Q: What does r²SCAN give for P substituting for Al at the Σ5 (210)[001] symmetric tilt grain boundary in CsCl-type RuAl (0.84 solute atoms per nm²)?
A: The shortest P–Ru interatomic distance is 2.31 Å, the shortest P–Al interatomic distance is 2.66 Å and the normal expansion relative to the clean grain boundary is -0.02 Å.